At the transition-state theory on r2SCAN+rVV10 level, the reaction Ru(tmm)(CO)3 → Ru(tmm)(CO)2* + CO (Ru(tmm)(CO)3 = tricarbonyl(trimethylenemethane)ruthenium) at a full inhibitor layer of (dimethylamino)dimethyl(3,3,3-trifluoropropyl)silane (bound by SiMe2(C2H4CF3)(NMe2) + H* → SiC5H10F3* + C2H7N; 0.7 per nm²) on methylated amorphous SiO2 with 2.8 × 10¹⁴ Si-CH3/cm² and 1.4 × 10¹⁴ OH/cm² (SiOCH model) (1.45 nm² surface unit cell, gas-phase pressure of 10 Pa) (remark: not checked against measurements; one patch of a glass that a learned potential made; the slab may have a lower form; with estimated vibrations) shows a common logarithm of the net per-site reaction rate in s⁻¹ at 150 °C, competition from other reactions ignored of -17.5, a common logarithm of the net per-site reaction rate in s⁻¹ at 250 °C, competition from other reactions ignored of -14.3 and a common logarithm of the net per-site reaction rate in s⁻¹ at 350 °C, competition from other reactions ignored of -12.1.
At the transition-state theory on r2SCAN+rVV10 level, the reaction H2 → H* + H* on Cu(110) (clean surface) (1.08 nm² surface unit cell, gas-phase pressure of 10 Pa) (remark: this method missed its lab check on barriers; assumes that the H is carried off) shows a common logarithm of the net per-site reaction rate in s⁻¹ at 150 °C, competition from other reactions ignored of 0.2, a common logarithm of the net per-site reaction rate in s⁻¹ at 250 °C, competition from other reactions ignored of 0.8, a common logarithm of the net per-site reaction rate in s⁻¹ at 350 °C, competition from other reactions ignored of 1.2 and a common logarithm of the net per-site reaction rate in s⁻¹ at 450 °C, competition from other reactions ignored of 1.5.
At the transition-state theory on r2SCAN+rVV10 level, the reaction [C5H7O2]* + Hf(NMe2)4 → NMe2* + [C5H7O2]Hf(NMe2)3 (Hf(NMe2)4 = tetrakis(dimethylamido)hafnium) at a full inhibitor layer of acetylacetone (enol) (bound by Hacac + NH2* → C5H7O2* + NH3; 3.4 per nm²) on amorphous Si3N4, surface groups: 4.3 NH2/nm² + 4.3 NH/nm² (1.16 nm² surface unit cell, gas-phase pressure of 10 Pa) (remark: not checked against measurements; from a constrained structure, not a true saddle; its edge-sharing tetrahedra may be unusually reactive; one patch of a glass that a learned potential made; other bonds change too; the final products' energy is unknown; the slab has a lower form; with estimated vibrations) shows a common logarithm of the net per-site reaction rate in s⁻¹ at 150 °C, competition from other reactions ignored of -61.3, a common logarithm of the net per-site reaction rate in s⁻¹ at 250 °C, competition from other reactions ignored of -50.9 and a common logarithm of the net per-site reaction rate in s⁻¹ at 350 °C, competition from other reactions ignored of -43.8.
According to transition-state theory on optB88-vdW//r2SCAN+rVV10, the reaction Ru(tmm)(CO)3 → Ru(tmm)(CO)2* + CO* (Ru(tmm)(CO)3 = tricarbonyl(trimethylenemethane)ruthenium) on Ru(0001) (clean surface) (1.01 nm² surface unit cell, gas-phase pressure of 10 Pa) (remark: r2SCAN+rVV10 missed its lab check on sticking probabilities; an unconfirmed saddle; the adsorbed molecule has a nearly broken bond; the product can fall back, so it assumes a further step that takes 1 s; with estimated vibrations) has a common logarithm of the net per-site reaction rate in s⁻¹ at 150 °C, competition from other reactions ignored of 3.2, a common logarithm of the net per-site reaction rate in s⁻¹ at 250 °C, competition from other reactions ignored of 2.7, a common logarithm of the net per-site reaction rate in s⁻¹ at 350 °C, competition from other reactions ignored of 2.4 and a common logarithm of the net per-site reaction rate in s⁻¹ at 450 °C, competition from other reactions ignored of 2.2.